## SrSi2 (P-3m1)
PBE results
remark: without LO-TO splitting
top zone-centre optical mode: 402 cm⁻¹

## Mg3P (Pm-3m)
PBEsol results
lowest zone-centre optic mode frequency (negative when imaginary): 91.45 cm⁻¹

## Co2MoVP4 (P-6m2), uniaxial strain ε = +3% along [0001]
MACE-MPA-0 (machine-learned potential) results
energy relative to the unstrained structure: 8.973 meV atom⁻¹
uniaxial normal stress (compression negative): 7.463 GPa

## Au3Cu5Sb8 (P-3m1)
PBEsol results
ΔHf: 0.0 eV per atom

## RuMoGe2Si2 (Amm2)
PBE results
DOS within ~0.2 eV of EF: 0.556 states/eV per atom

## RbPb2I5 (I4/mcm), P = 4 GPa
PBEsol results
me*: 0.34 m0

## In2GaAlO6 (Cm)
r2SCAN results
remark: doubtful
direction-averaged hole mass mh (harmonic mean): 3.476 m0

## klockmannite CuSe (P6_3/mmc), -1.2% isotropic strain within the (0001) plane
PBEsol results
calculated VBM–CBM gap: 0.0 eV